the reaction SiClCH2CHCH2* → SiCH2CHCH2* + Cl* on Ni/Si-terminated NiSi(010) (axes b < a < c) was studied in rev-vdW-DF2, where its Si-Cl distance in the transition state (breaking bond) equals 2.60 Å, its magnitude of the transition state's imaginary frequency (rigid slab) equals 65 cm-1, its net Bader charge on the adsorbate in the transition state equals -1.41 e and its zero-point correction to the forward barrier equals -0.02 eV.